DFT results

the isolated neutral He–O diatomic system (lowest state found, E(AB) − E(A) − E(B)) was studied in scalar-relativistic Hartree-Fock (remark: not checked against measurements), where its interaction energy ΔE_int at 1.2 Å equals 3.990 eV, its interaction energy ΔE_int at 1.3 Å equals 2.772 eV, its interaction energy ΔE_int at 1.4 Å equals 1.909 eV, its interaction energy ΔE_int at 1.5 Å equals 1.304 eV, its interaction energy ΔE_int at 1.6 Å equals 0.884 eV and its interaction energy ΔE_int at 1.8 Å equals 0.399 eV.